Calculations on Hf2TaIrO8 in Cmm2 with r2SCAN+rVV10 yield a volume of 11.9 Å³/atom.
With MS2, we obtain for gamma TiAl a volume of 16.0 Å³/atom.
With PET-MAD-S 1.6 (machine-learned potential), we obtain for ordered Rb₀.₅K₀.₅ClF in #63 a volume of 23.4 Å³/atom.
Calculations on ordered Zn₀.₇₅Cd₀.₂₅Sn₂ in #221 with MACE-MPA-0 (machine-learned potential) yield a volume of 26.7 Å³/atom.
Calculations on Heusler Pd₂InMg with DFT (PBEsol) yield a volume of 16.3 Å³/atom.
With DFT (PBEsol), we obtain for InSbSe₂ in #166 a volume of 26.0 Å³/atom.
Calculations on SnCl3 in C2/m with r2SCAN+D3(BJ) yield a volume of 34.3 Å³/atom.
With r2SCAN meta-GGA, we obtain for NaZr₂SbTe₂ in #166 a volume of 27.4 Å³/atom.
With r2SCAN+rVV10, we obtain for Pd₄AuCuSn₂ in #38 a volume of 15.9 Å³/atom.
With PET-OMAD-S (machine-learned potential), we obtain for CdMg2SeTe2 in I-4m2 a volume of 31.1 Å³/atom.
With r2SCAN+SOC, we obtain for ScAg5Si in P4/mmm a volume of 18.4 Å³/atom.
With WC, we obtain for CaCd3F8 in Pm-3m a volume of 13.2 Å³/atom.
Calculations on ordered In₀.₇₅Ga₀.₂₅P₀.₅Sb₀.₅ in #8 with PET-OMat-S+D3(BJ) (machine-learned potential) yield a volume of 28.6 Å³/atom.
With r2SCAN meta-GGA, we obtain for Ir₃In₂Al in #123 ((001) in-plane biaxial strain of +3.6%) a volume of 16.0 Å³/atom.
Calculations on AgNCO in #63 ((100) in-plane biaxial strain of -1%) with rVV10 yield a volume of 15.4 Å³/atom.
Calculations on Zr₆CuAg in #200 with DFT (PBEsol) yield a volume of 20.0 Å³/atom.